Computed values

Compound & Space group & Case & Method & Remark & Result \\
\hline
Pb2TiSnO6 & I4mm & +1% biaxial strain in the (001) plane & MACE-MPA-0 (machine-learned potential) & - & E$_{strain}$ 1.753 meV/atom; mean in-plane normal stress in the tension-positive convention 1.863 GPa \\
VN & P6$_3$/mmc, no. 194 & ε$_{biax}$ = +1.5% in the (0001) plane, all other strains zero & GFN1-xTB (tight binding) & - & E$_{strain}$ 3.424 meV/atom; mean in-plane normal stress in the tension-positive convention 3.578 GPa \\
Ba$_2$SrPbO & P4/mmm, no. 123 & biaxially strained by +2.4% in the (001) plane & GGA-PBEsol & doubtful & E$_{strain}$ 7.152 meV/atom \\
MgGaAlO$_4$ & Imma, no. 74 & uniaxially strained by -1.6% along [100] & PET-OMAD-S (machine-learned potential) & - & E$_{strain}$ 1.919 meV/atom; uniaxial stress (tension positive) -3.907 GPa \\
TaMoAs$_2$I$_2$ & Cm, no. 8 & uniaxially strained by +1% along [010] & PBE+D3(BJ) & - & E$_{strain}$ 0.855 meV/atom; uniaxial stress (tension positive) 1.282 GPa \\
ordered Sc$_{0.75}$Al$_{0.25}$N & I4/mmm, no. 139 & biaxially strained by +1% in the (001) plane & r²SCAN & - & E$_{strain}$ 2.570 meV/atom; mean in-plane normal stress in the tension-positive convention 4.070 GPa \\
CaTiMoO$_6$ & P312, no. 149 & uniaxially strained by -2% along [0001] & GGA-PBEsol & - & E$_{strain}$ 1.660 meV/atom; uniaxial stress (tension positive) -1.882 GPa \\
In4TeSeS2 & P3m1 & +1% biaxial strain in the (0001) plane & PBE+D3(BJ) & - & E$_{strain}$ 1.244 meV/atom; mean in-plane normal stress in the tension-positive convention 0.678 GPa \\